DFT results

formula	method	remark	result
Cu25Nb18.8Ni18.8Ti18.8Zr18.8 glass (at.%)	DFT-r2SCAN	a learned potential made the glass; this method failed its lab check	total thermal conductivity κ_tot at 600 K 10.2 W/(m K)
Zr74Si9B17 glass (at.%)	DFT-r2SCAN	a learned potential made the glass; this method failed its lab check	total thermal conductivity κ_tot at 600 K 8.52 W/(m K)
amorphous W56B10N34 (at.%)	DFT-r2SCAN	a learned potential made the glass; this method failed its lab check	total thermal conductivity κ_tot at 100 K 1.38 W/(m K); total thermal conductivity κ_tot at 150 K 1.93 W/(m K); total thermal conductivity κ_tot at 200 K 2.45 W/(m K); total thermal conductivity κ_tot at 250 K 2.96 W/(m K); total thermal conductivity κ_tot at 400 K 4.51 W/(m K); total thermal conductivity κ_tot at 500 K 5.59 W/(m K)
amorphous N47Mo36Si17	DFT-r2SCAN	a learned potential made the glass; this method failed its lab check	total thermal conductivity κ_tot at 100 K 0.839 W/(m K); total thermal conductivity κ_tot at 150 K 1.18 W/(m K); total thermal conductivity κ_tot at 200 K 1.47 W/(m K); total thermal conductivity κ_tot at 250 K 1.74 W/(m K); total thermal conductivity κ_tot at 400 K 2.50 W/(m K); total thermal conductivity κ_tot at 500 K 3.02 W/(m K)
Mg70Cu24Ag6 glass (at.%)	DFT-r2SCAN	a learned potential made the glass; this method failed its lab check	total thermal conductivity κ_tot at 100 K 4.00 W/(m K); total thermal conductivity κ_tot at 150 K 5.74 W/(m K); total thermal conductivity κ_tot at 200 K 7.37 W/(m K); total thermal conductivity κ_tot at 250 K 8.95 W/(m K); total thermal conductivity κ_tot at 400 K 14.1 W/(m K); total thermal conductivity κ_tot at 500 K 18.1 W/(m K)
amorphous W76La24	DFT-r2SCAN	a learned potential made the glass; the alloy has partly unmixed; this method failed its lab check	total thermal conductivity κ_tot at 600 K 10.3 W/(m K)
amorphous Mo54B40P6 (at.%)	DFT-r2SCAN	a learned potential made the glass; this method failed its lab check	total thermal conductivity κ_tot at 100 K 2.03 W/(m K); total thermal conductivity κ_tot at 150 K 2.91 W/(m K); total thermal conductivity κ_tot at 200 K 3.74 W/(m K); total thermal conductivity κ_tot at 250 K 4.56 W/(m K); total thermal conductivity κ_tot at 400 K 7.03 W/(m K); total thermal conductivity κ_tot at 500 K 8.70 W/(m K)
amorphous W64Si36	DFT-r2SCAN	a learned potential made the glass; this method failed its lab check	total thermal conductivity κ_tot at 600 K 8.52 W/(m K)
Mo49Al22Si29 glass (at.%)	DFT-r2SCAN	a learned potential made the glass; this method failed its lab check	total thermal conductivity κ_tot at 600 K 7.67 W/(m K)
W62Ni14Nb13Mo11 glass (at.%)	DFT-r2SCAN	a learned potential made the glass; some cells are partly ordered; this method failed its lab check	total thermal conductivity κ_tot at 600 K 12.1 W/(m K)
amorphous W60Si40	DFT-r2SCAN	a learned potential made the glass; this method failed its lab check	total thermal conductivity κ_tot at 600 K 8.31 W/(m K)
Mo57W43 glass (at.%)	DFT-r2SCAN	a learned potential made the glass; some cells are partly ordered; this method failed its lab check	total thermal conductivity κ_tot at 600 K 13.8 W/(m K)
Mo70B30 glass	DFT-r2SCAN	a learned potential made the glass; this method failed its lab check	total thermal conductivity κ_tot at 600 K 11.6 W/(m K)
Mg70Zn27Ag3 glass (at.%)	DFT-r2SCAN	a learned potential made the glass; this method failed its lab check	total thermal conductivity κ_tot at 100 K 5.40 W/(m K); total thermal conductivity κ_tot at 150 K 8.06 W/(m K); total thermal conductivity κ_tot at 200 K 10.7 W/(m K); total thermal conductivity κ_tot at 250 K 13.3 W/(m K); total thermal conductivity κ_tot at 400 K 21.1 W/(m K); total thermal conductivity κ_tot at 500 K 26.3 W/(m K)
W40Ni30P20B10 glass	DFT-r2SCAN	a learned potential made the glass; this method failed its lab check	total thermal conductivity κ_tot at 600 K 8.22 W/(m K)
W76B24 glass (at.%)	DFT-r2SCAN	a learned potential made the glass; this method failed its lab check	total thermal conductivity κ_tot at 100 K 1.99 W/(m K); total thermal conductivity κ_tot at 150 K 2.82 W/(m K); total thermal conductivity κ_tot at 200 K 3.63 W/(m K); total thermal conductivity κ_tot at 250 K 4.41 W/(m K); total thermal conductivity κ_tot at 400 K 6.78 W/(m K); total thermal conductivity κ_tot at 500 K 8.37 W/(m K)